the ligand-exchange pathway from SiHCl(CH2CH3)2 + Zn(C2H5)2 to SiH(CH2CH3)3 + Zn(C2H5)Cl in the gas phase was studied in ωB97X-D3(BJ), where its Si-Cl distance (reacting bond in the first reactant) equals 2.07 Å, its Si-Cl Mayer bond order (reacting bond in the first reactant) equals 1.09, its Hirshfeld charge on the Si in the first reactant equals 0.36 e, its Zn-C distance (reacting bond in the second reactant) equals 1.96 Å, its Zn-C Mayer bond order (reacting bond in the second reactant) equals 0.97 and its Hirshfeld charge on the Zn in the second reactant equals 0.48 e.

Within ωB97X-D3(BJ), the product complex of the gas-phase ligand exchange Ni(tmeda)Cl2 + SiH2I2 → Ni(tmeda)ClI + SiH2ClI (triplet; tmeda: tetramethylethylenediamine) is found to have a Si-Cl distance (bond that the reaction forms) of 2.06 Å and a Si-Cl Mayer bond order (bond that the reaction forms) of 1.08.

Within ωB97X-D3(BJ), the gas-phase oxidative addition Mo(CH2CHCHCH2)2 + SiH2Cl2 → Mo(CH2CHCHCH2)2(SiH2Cl)Cl is found to have a Si-Cl distance (broken bond, in the product) of 2.56 Å, a Si-Cl Mayer bond order (broken bond, in the product) of 0.29, a Mo-Si distance (new bond in the product) of 2.50 Å, a Mo-Si Mayer bond order (new bond in the product) of 0.79, a Mo-Cl distance (new bond in the product) of 2.45 Å and a Mo-Cl Mayer bond order (new bond in the product) of 0.78.

the gas-phase TS for protolytic formation of SiH2F2 from SiH2ClF and HF with release of HCl (singlet path) was studied in ωB97X-D3(BJ), where its Si-Cl distance (breaking bond) equals 2.31 Å, its Si-Cl Mayer bond order (breaking bond) equals 0.77, its H-F distance (breaking bond) equals 1.01 Å, its H-F Mayer bond order (breaking bond) equals 0.70, its Si-F distance (forming bond) equals 1.97 Å and its Si-F Mayer bond order (forming bond) equals 0.48.